Calculated properties

When rhombohedral SnIn6 (R-3) is calculated with r²SCAN-L (remark: doubtful), the density of states within about 0.4 eV of the Fermi level is 0.513 states/eV per atom.
When Hg substituting for Ga in Li8Rh4AlGa3 (P-43m) (1 in 6) is calculated with SCAN, the density of states within about 0.4 eV of the Fermi level is 0.311 states/eV per atom.
When Zr substituting for Hf (next to 3 Se and 3 Te) in Hf2SnSe4Te2 (P3m1) (1 in 8) is calculated with r²SCAN+D3(BJ), the density of states within about 0.4 eV of the Fermi level is 0.171 states/eV per atom.
When trigonal Sc3AsS2 (P-3m1) is calculated with r²SCAN+SOC, the density of states within about 0.4 eV of the Fermi level is 0.435 states/eV per atom.
We ran r²SCAN+rVV10 on CuMnBr6 (C2/m) and found that its density of states within about 0.4 eV of the Fermi level is 0.588 states/eV per atom, its spin polarisation near the Fermi level is -13.86 % and its largest spin moment on one atom is 3.294 μB.
When L12 Co3Nb is calculated with r²SCAN+rVV10, the density of states within about 0.4 eV of the Fermi level is 0.823 states/eV per atom.
We ran r²SCAN on orthorhombic ordered Ti4Al2.5Ga0.5 (Immm) and found that its density of states within about 0.4 eV of the Fermi level is 0.597 states/eV per atom and its energy of mixing from Ti4Al3 and Ti4Ga3 in the P6/mmm structure is -5.140 meV/atom.
We ran r²SCAN+SOC on Bi substituting for Ti in Ti2GaC MAX phase (P63/mmc) (1 in 16) and found that its density of states within about 0.4 eV of the Fermi level is 0.375 states/eV per atom.